At the r²SCAN level, La2Ru4Ge3P [P4mm] shows a shear modulus of 74.0 GPa, an E of 185 GPa, a Poisson ratio (ν) of 0.25, a mass density of 8.41 g/cc, an inverse volume compressibility of 120 GPa and a Ranganathan–Ostoja-Starzewski anisotropy index of 0.32. At the r²SCAN+rVV10 level, SnSiTe3 [P-31m] shows a shear modulus of 12.2 GPa, an E of 31.6 GPa, a Poisson ratio (ν) of 0.30, a mass density of 5.59 g/cc, an inverse volume compressibility of 23.6 GPa and a Ranganathan–Ostoja-Starzewski anisotropy index of 2.0. At the r²SCAN level, Ag2S [Cmcm] shows a shear modulus of 9.3 GPa, an E of 25.7 GPa, a Poisson ratio (ν) of 0.38, a mass density of 6.73 g/cc, an inverse volume compressibility of 25.6 GPa and a Ranganathan–Ostoja-Starzewski anisotropy index of 2.3. When Ag2S (α, monoclinic, P21/c) is measured, the density is 7.234 g/cm³ (pycnometric). According to r²SCAN, Hf3Fe2Si3 [Cmcm] has a shear modulus of 100 GPa, an E of 248 GPa, a Poisson ratio (ν) of 0.24, a mass density of 9.86 g/cc, an inverse volume compressibility of 158 GPa and a Ranganathan–Ostoja-Starzewski anisotropy index of 0.48. According to r²SCAN+rVV10, AlSnSe2 [I4/mcm] has a shear modulus of 14.7 GPa, an E of 39.2 GPa, a Poisson ratio (ν) of 0.34, a mass density of 4.84 g/cc, an inverse volume compressibility of 39.9 GPa and a Ranganathan–Ostoja-Starzewski anisotropy index of 3.0. At the r²SCAN+rVV10 level, BaCdSbF [P4/nmm] shows a shear modulus of 23.6 GPa, an E of 60.4 GPa, a Poisson ratio (ν) of 0.28, a mass density of 6.36 g/cc, an inverse volume compressibility of 44.0 GPa and a Ranganathan–Ostoja-Starzewski anisotropy index of 0.79. According to r²SCAN, SrCa2N2 [P-3m1] has a shear modulus of 32.3 GPa, an E of 84.0 GPa, a Poisson ratio (ν) of 0.30, a mass density of 3.52 g/cc, an inverse volume compressibility of 67.9 GPa and a Ranganathan–Ostoja-Starzewski anisotropy index of 3.3. According to r²SCAN, ZrAg2 [Cmcm] has a shear modulus of 37.5 GPa, an E of 102 GPa, a Poisson ratio (ν) of 0.36, a mass density of 9.03 g/cc, an inverse volume compressibility of 118 GPa and a Ranganathan–Ostoja-Starzewski anisotropy index of 2.0. According to r²SCAN, LaAs2P [Pm] has a shear modulus of 41.4 GPa, an E of 103 GPa, a Poisson ratio (ν) of 0.24, a mass density of 5.57 g/cc, an inverse volume compressibility of 65.3 GPa and a Ranganathan–Ostoja-Starzewski anisotropy index of 0.29. At the r²SCAN+rVV10 level, Rb2USe3S [Immm] shows a shear modulus of 12.1 GPa, an E of 32.2 GPa, a Poisson ratio (ν) of 0.33, a mass density of 4.78 g/cc, an inverse volume compressibility of 30.4 GPa and a Ranganathan–Ostoja-Starzewski anisotropy index of 8.4. At the r²SCAN level, MnCu5Al6 [Immm] shows a shear modulus of 62.0 GPa, an E of 160 GPa, a Poisson ratio (ν) of 0.29, a mass density of 5.72 g/cc, an inverse volume compressibility of 129 GPa and a Ranganathan–Ostoja-Starzewski anisotropy index of 2.9. At the r²SCAN level, GdCuAl3 [I4mm] shows a shear modulus of 55.1 GPa, an E of 138 GPa, a Poisson ratio (ν) of 0.25, a mass density of 5.49 g/cc, an inverse volume compressibility of 92.4 GPa and a Ranganathan–Ostoja-Starzewski anisotropy index of 0.45.